Computed values

Task: estimate the r²SCAN with HSE06 band edges result for the V_Mo defect in Mo₄Nd₂TlLiO₁₆ (C2/c) (Wyckoff site 8f, x = 0.01, y = 0.25, z = 0.65).
Answer: number of unpaired electrons in the -6 charge state 0.00

Q: What does r²SCAN+rVV10 give for the V_S⁰ defect in NiTa₂S₅ (Cmcm) (Wyckoff position 8f (0, 0.35, 0.05), in the S-rich limit)?
A: The formation energy before relaxation is 3.49 eV.

Task: estimate the r2SCAN result for an Al₂GeO₅(100) slab (Cmcm) (top layer Al₂GeO₅, then Al₂GeO₅).
Answer: occupied surface-state level above the bulk VBM 0.16 eV, energy separation of unfilled surface states below the conduction-band bottom 0.49 eV and mean of the two principal surface stresses (tension positive) 3.2 N/m

Q: What does r2SCAN give for the (010) surface of Sc2CoSi2 (C2/m) (ending in Sc2CoSi2 over Sc2CoSi2)?
A: The mean of the two principal surface stresses (tension positive) is 1.1 N/m.

Task: estimate the r2SCAN result for a single lanthanum impurity atom in Fe₃Si (Fm-3m) (remark: it replaces Fe).
Answer: ΔH_sol at saturation 5.39 eV, relaxation volume ΔV_rel 14.3 Å³ per solute atom and impurity magnetic moment -0.1 μ_B

Task: estimate the r2SCAN result for a neutral La vacancy in La3Pt2Zn2Ge4 (Immm) (site 4j at 0.5 0 0.36, La-rich).
Answer: formation energy before relaxation 4.53 eV and total moment difference (final − initial) 0.0 μ_B

Q: What does r2SCAN give for a monazite-type BiAsO₄(011) slab (top layer O, then O and BiAs, from the bulk band edges)?
A: The conduction band minimum below the vacuum level is 3.98 eV.

Task: estimate the r²SCAN+rVV10 result for a neutral La vacancy in BaLa2Te4 (Pnma) (site 4c at 0.44 0.25 0.89, La-rich).
Answer: formation energy before relaxation 7.33 eV and total moment difference (final − initial) 1 μ_B

Task: estimate the r²SCAN+U result for a VCaO₂(01-15) slab (R-3m) (top layer half a layer of O, then half a layer of V, half a layer of O and Ca, from the bulk band edges).
Answer: conduction band minimum below the vacuum level 1.15 eV

Task: estimate the r2SCAN result for an IrCo₃Zr₂(10-11) slab (R-3m) (top layer half a layer of Co, then Zr).
Answer: surface relaxation Δz of the outer Co atoms (relative to the slab center, outward positive) -0.14 angstrom

Task: estimate the HSE06 result for an InFe₂CuSe₄(112) slab (I-42m) (top layer 3 Se, then Se, from the bulk band edges).
Answer: ionization energy 6.32 eV

Task: estimate the HSE06 result for Nb on Zr's site in monoclinic ZrO2 (P21/c) (remark: shallow levels aren't counted).
Answer: q_max (most positive stable charge) 1 e and most negative stable charge state -1 e